Q: What does HSE06 ΔSCF on r2SCAN+rVV10 geometries give for a surface In atom (bonded to 6 O; 0.8 Å below the surface's top heavy atom) of adsorbate-free In2O3(111) in the bixbyite structure?
A: The In 3d5/2 binding energy shift relative to the substrate peak is -0.55 eV.

Task: estimate the r2SCAN ΔSCF on r2SCAN+rVV10 geometries result for an In atom (bonded to 3 C, and to 2 N and Al of the surface) of intact adsorbed InMe3 on bare AlN(10-10) (coverage 1.08 per nm²) (remark: not checked against measurements; partly dissociated, with a bond stretched by over 18%; at best metastable, as a reacted form is lower).
Answer: BE(In 3d5/2) − BE(In 3d5/2, In bonded to 3 C in gaseous InMe3) -0.47 eV, initial-state part of the In 3d5/2 shift (relative to In bonded to 3 C in gaseous InMe3) 1.07 eV and final-state (screening) part of the In 3d5/2 shift (relative to In bonded to 3 C in gaseous InMe3) -1.54 eV

Task: estimate the r2SCAN ΔSCF on r2SCAN+rVV10 geometries result for an In atom (in C2H6In; bonded to 2 C, and to 3 Rh of the surface) of the adsorbed product of the step InMe3 → InMe2* + Me* on bare Rh(111) surface (surface concentration Γ = 1.01 nm⁻²) (remark: not checked against measurements; the product may have lower forms).
Answer: core-level In 3d5/2 binding-energy shift (relative to In bonded to 3 C in gaseous InMe3, after adding the adsorbate-free surface's work function) -2.03 eV, initial-state part of the In 3d5/2 shift (relative to In bonded to 3 C in gaseous InMe3, after adding the adsorbate-free surface's work function) 0.92 eV and final-state (screening) part of the In 3d5/2 shift (relative to In bonded to 3 C in gaseous InMe3, after adding the adsorbate-free surface's work function) -2.95 eV

Q: What does HSE06 ΔSCF on r2SCAN+rVV10 geometries give for an In atom (bonded to 3 C, and to N of the surface) of intact adsorbed InMe3 on β-Si3N4(0001) termination carrying 6.0 NH2 + 6.0 NH per nm² (surface concentration Γ = 0.67 nm⁻²) (remark: not checked against measurements)?
A: The BE(In 3d5/2) − BE(In 3d5/2, In bonded to 3 C in gaseous InMe3) is -2.85 eV.

Q: What does PBEsol ΔSCF on r2SCAN+rVV10 geometries give for a surface In atom (bonded to 3 O, and to C of the adsorbate; 0.5 Å below the adsorbate-free surface's top heavy atom) beside reacted ZnMe2 (split into CH3Zn (on O) and CH3 (on In)) on bare a-InGaZnO4 (surface concentration Γ = 0.86 nm⁻²) (remark: its lab check passed, but had no case like this; one small patch, and a learned potential made the glass; other products may be lower)?
A: The In 3d5/2 binding energy shift relative to the substrate peak is -0.02 eV.

Q: What does HSE06 ΔSCF on r2SCAN+rVV10 geometries give for an In atom (in CH3In; bonded to C, and to 3 O of the surface) of reacted InMe3 (split into CH3In (on O) and 2 × CH3 (on Al)) on clean α-Al2O3(0001) slab (surface concentration Γ = 0.73 nm⁻²) (remark: not checked against measurements; other products may be lower)?
A: The BE(In 3d5/2) − BE(In 3d5/2, In bonded to 3 C in gaseous InMe3) is -0.18 eV.

Task: estimate the r2SCAN ΔSCF on r2SCAN+rVV10 geometries result for a surface In atom (bonded to 3 P, and to Cl of the adsorbate; 0.3 Å below the adsorbate-free surface's top heavy atom) beside the adsorbed product of the step MoO2Cl2 → MoO2Cl* + Cl* on pristine InP(110) (surface concentration Γ = 0.68 nm⁻²) (remark: its lab check passed, but had no case like this; the product may have lower forms).
Answer: In 3d5/2 binding energy shift relative to the substrate peak 0.17 eV, In 3d5/2 BE shift from the substrate line (initial-state part only) -0.11 eV and final-state (screening) contribution to the In 3d5/2 binding energy shift from the substrate line 0.28 eV

Task: estimate the r2SCAN ΔSCF on r2SCAN+rVV10 geometries result for an In atom (in C2H6In; bonded to 2 C, and to 2 O of the surface) of the adsorbed product of the step O-H* + InMe3 → O-InMe2* + CH4 on hydroxylated anatase TiO2 (001) facet with 4.7 singly coordinated OH groups per nm² (surface concentration Γ = 0.78 nm⁻²) (remark: not checked against measurements; the real surface's full reconstruction is left out; the product may have lower forms).
Answer: BE(In 3d5/2) − BE(In 3d5/2, In bonded to 3 C in gaseous InMe3) -0.50 eV, initial-state part of the In 3d5/2 shift (relative to In bonded to 3 C in gaseous InMe3) 0.69 eV and final-state (screening) part of the In 3d5/2 shift (relative to In bonded to 3 C in gaseous InMe3) -1.19 eV

Task: estimate the PBEsol ΔSCF on r2SCAN+rVV10 geometries result for an In atom (bonded to 6 N) of gaseous tris(N,N'-diisopropylformamidinato)indium (In(iPr-fmd)3) (isolated molecule) (remark: its lab check passed, but lacked some of these elements).
Answer: BE(In 3d5/2) − BE(In 3d5/2, In bonded to 3 C in gaseous InMe3) -1.38 eV

Task: estimate the RPBE ΔSCF on r2SCAN+rVV10 geometries result for an In atom (in ClIn; bonded to Cl, and to 3 Cu of the surface) of reacted InCl3 (split into ClIn (on Cu) and 2 × Cl (on Cu)) on bare Cu(111) surface (surface concentration Γ = 1.14 nm⁻²) (remark: not checked against measurements; other products may be lower).
Answer: In 3d5/2 chemical shift from indium bonded to 3 Cl in the free InCl3 molecule, vacuum-referenced by adding the adsorbate-free surface's work function -4.13 eV

Task: estimate the HSE06 ΔSCF on r2SCAN+rVV10 geometries result for an In atom (in C2H6In; bonded to 2 C, and to As of the surface) of reacted InMe3 (split into C2H6In (on As) and CH3 (on Ga)) on pristine GaAs(110) (surface concentration Γ = 0.74 nm⁻²) (remark: not checked against measurements; other products may be lower).
Answer: BE(In 3d5/2) − BE(In 3d5/2, In bonded to 3 C in gaseous InMe3) -0.76 eV

Q: What does RPBE ΔSCF on r2SCAN+rVV10 geometries give for an In atom (bonded to 3 C, and to 2 Si of the surface) of intact adsorbed InMe3 on clean C54 TiSi2(001) surface (surface concentration Γ = 0.64 nm⁻²) (remark: not checked against measurements; the thin slab distorts; the surface is metastable, as it has a lower form; at best metastable, as a reacted form is lower)?
A: The core-level In 3d5/2 binding-energy shift (relative to In bonded to 3 C in gaseous InMe3, after adding the adsorbate-free surface's work function) is -2.92 eV.